Calculated properties

compound & system & functional & remark & mean change on doping in the bond vectors of cation layer 1 (counted from the face near the dopants) [Å] & mean change on doping in the bond vectors of cation layer 2 (counted from the face near the dopants) [Å] & mean change on doping in the bond vectors of cation layer 3 (counted from the face near the dopants) [Å] & mean change on doping in the bond vectors of cation layer 4 (counted from the face near the dopants) [Å] & mean change on doping in the bond vectors of cation layer 5 (counted from the face near the dopants) [Å] & mean change on doping in the bond vectors of cation layer 6 (counted from the face near the dopants) [Å] \\
\hline
freestanding (-111)-oriented monoclinic HfO₂ (P21/c) thin film with a thickness of 6 cation layers & bare, doped with 2 Dy for Hf and 1 O vacancy per 44 Å² cell, dopants in the outermost cation layer & r²SCAN+rVV10 & not checked against measurements & 0.45 & 0.08 & 0.02 & 0.01 & 0.01 & 0.01 \\
a free-standing (101) film of 6 cation layers cut from tetragonal (P42/nmc) ZrO2 & indexed on a 3.6 × 3.6 × 5.2 Å cell, bare, doped with 1 Sr for Zr and 1 O vacancy per 45 Å² cell, dopants in the second cation layer & r²SCAN+rVV10 & not checked against measurements & 0.54 & 0.40 & 0.14 & 0.04 & 0.02 & 0.02 \\